{"formula": "hafnium zirconate", "sg": "Pc, No. 7", "case": "Ti incorporated on the Hf sublattice, net spin 2 μB at charge +2 and 1 μB at charge +1", "xc": "DD-r2SCAN", "remark": "the same atoms are lower as another defect; such values missed their lab check", "effective phonon energy (charge +2, along the +2/+1 configuration coordinate) [meV]": 32, "relaxation energy (charge +1, from the geometry of charge +2) [eV]": 1.38, "Huang Rhys factor (charge +1, from the geometry of charge +2)": 36, "effective phonon energy (charge +1, along the +2/+1 configuration coordinate) [meV]": 34, "emission width at 0 K (electron capture at charge +2) [eV]": 0.57}
{"formula": "monoclinic indium gallium zinc oxide", "sg": "P2/m, No. 10", "case": "O interstitial neighboring Ga on the Zn site, with its cations ordered, net spin 0 μB at charge +1 and 1 μB at charge 0, in a metastable form at charge +1", "xc": "DFT (r2SCAN)", "remark": "one charge is never the lowest (negative U); the pair isn't bound at some charges; one vibration describes it poorly; such values missed their lab check", "effective phonon energy (charge +1, along the +1/0 configuration coordinate) [meV]": 33, "effective phonon energy (charge 0, along the +1/0 configuration coordinate) [meV]": 31}
{"formula": "beta-trisilicon tetranitride", "case": "interstitial O neighboring O incorporated on the N sublattice, on the N site with 3 Si neighbours at a mean 1.73 Å, net spin 1 μB at charge 0 and 0 μB at charge -1", "xc": "HISS", "remark": "such values missed their lab check", "effective phonon energy (charge 0, along the 0/-1 configuration coordinate) [meV]": 42, "relaxation energy (charge -1, from the geometry of charge 0) [eV]": 1.45, "Huang Rhys factor (charge -1, from the geometry of charge 0)": 32, "effective phonon energy (charge -1, along the 0/-1 configuration coordinate) [meV]": 41, "emission width at 0 K (electron capture at charge 0) [eV]": 0.56}
{"formula": "aluminium arsenide", "case": "interstitial H, net spin 1 μB at charge 0 and 0 μB at charge -1", "xc": "DFT (r2SCAN)", "remark": "one charge is never the lowest (negative U); such values missed their lab check", "effective phonon energy (charge 0, along the 0/-1 configuration coordinate) [meV]": 21, "relaxation energy (charge -1, from the geometry of charge 0) [eV]": 0.85, "Huang Rhys factor (charge -1, from the geometry of charge 0)": 35, "effective phonon energy (charge -1, along the 0/-1 configuration coordinate) [meV]": 24, "emission width at 0 K (electron capture at charge 0) [eV]": 0.32}
{"formula": "zincblende carborundum", "case": "B incorporated on the Si sublattice, net spin 1 μB at charge 0 and 0 μB at charge -1", "xc": "DD-r2SCAN", "remark": "such values missed their lab check", "effective phonon energy (charge 0, along the 0/-1 configuration coordinate) [meV]": 46, "relaxation energy (charge -1, from the geometry of charge 0) [eV]": 1.23, "Huang Rhys factor (charge -1, from the geometry of charge 0)": 16, "effective phonon energy (charge -1, along the 0/-1 configuration coordinate) [meV]": 75, "emission width at 0 K (electron capture at charge 0) [eV]": 0.52}
{"formula": "cubic indium sesquioxide", "case": "interstitial N, net spin 1 μB at charge +2 and 2 μB at charge +1", "xc": "DFT (r2SCAN)", "remark": "one vibration describes it poorly; such values missed their lab check", "effective phonon energy (charge +2, along the +2/+1 configuration coordinate) [meV]": 66, "effective phonon energy (charge +1, along the +2/+1 configuration coordinate) [meV]": 56}
{"formula": "anatase titanium(IV) oxide", "case": "Cu incorporated on the Ti sublattice, net spin 5 μB at charge +2 and 4 μB at charge +1", "xc": "hybrid DFT (HSE06)", "remark": "the same atoms are lower as another defect; such values missed their lab check", "effective phonon energy (charge +2, along the +2/+1 configuration coordinate) [meV]": 34, "relaxation energy (charge +1, from the geometry of charge +2) [eV]": 1.03, "Huang Rhys factor (charge +1, from the geometry of charge +2)": 24, "effective phonon energy (charge +1, along the +2/+1 configuration coordinate) [meV]": 36, "emission width at 0 K (electron capture at charge +2) [eV]": 0.50}
{"formula": "elemental silicon", "case": "substitutional Te neighboring substitutional Sb, net spin 1 μB at charge +2 and 0 μB at charge +1", "xc": "DFT (r2SCAN)", "remark": "it has rearranged away from the named sites; the pair isn't bound at some charges; one vibration describes it poorly; such values missed their lab check", "effective phonon energy (charge +2, along the +2/+1 configuration coordinate) [meV]": 8, "Huang Rhys factor (charge +1, from the geometry of charge +2)": 20, "effective phonon energy (charge +1, along the +2/+1 configuration coordinate) [meV]": 10}
{"formula": "cadmium(II) telluride", "case": "Tc incorporated on the Cd sublattice, net spin 4 μB at charge +1 and 5 μB at charge 0", "xc": "HISS", "remark": "the spin is unsure; such values missed their lab check", "effective phonon energy (charge +1, along the +1/0 configuration coordinate) [meV]": 7, "relaxation energy (charge 0, from the geometry of charge +1) [eV]": 0.31, "Huang Rhys factor (charge 0, from the geometry of charge +1)": 34, "effective phonon energy (charge 0, along the +1/0 configuration coordinate) [meV]": 8, "emission width at 0 K (electron capture at charge +1) [eV]": 0.14}
{"formula": "cubic boron nitride", "case": "Mg incorporated on the B sublattice, net spin 2 μB at charge +1 and 1 μB at charge 0", "xc": "DD-r2SCAN", "remark": "such values missed their lab check", "effective phonon energy (charge +1, along the +1/0 configuration coordinate) [meV]": 86, "relaxation energy (charge 0, from the geometry of charge +1) [eV]": 0.43, "Huang Rhys factor (charge 0, from the geometry of charge +1)": 3.6, "effective phonon energy (charge 0, along the +1/0 configuration coordinate) [meV]": 105}
{"formula": "zinc monoselenide", "case": "P incorporated on the Se sublattice, net spin 0 μB at charge +1 and 1 μB at charge 0", "xc": "DFT (r2SCAN)", "remark": "one vibration describes it poorly; one charge would lose its carrier to a band; such values missed their lab check", "effective phonon energy (charge +1, along the +1/0 configuration coordinate) [meV]": 22, "Huang Rhys factor (charge 0, from the geometry of charge +1)": 110, "effective phonon energy (charge 0, along the +1/0 configuration coordinate) [meV]": 24}
{"formula": "rutile germanium oxide", "sg": "P42/mnm, No. 136", "case": "N incorporated on the O sublattice, net spin 1 μB at charge +4 and 0 μB at charge +3, in a metastable form at charge +3", "xc": "DFT (r2SCAN)", "remark": "it has rearranged away from the named sites; the same atoms are lower as another defect; one charge is never the lowest (negative U); one charge would lose its carrier to a band; such values missed their lab check", "effective phonon energy (charge +4, along the +4/+3 configuration coordinate) [meV]": 39, "relaxation energy (charge +3, from the geometry of charge +4) [eV]": 1.70, "Huang Rhys factor (charge +3, from the geometry of charge +4)": 32, "effective phonon energy (charge +3, along the +4/+3 configuration coordinate) [meV]": 48, "emission width at 0 K (electron capture at charge +4) [eV]": 0.69}